Computed values

* SbAs3Te6 [P2_1/m]: r2SCAN+rVV10 calculated Kane energy of the transition across the least direct gap 0.89 eV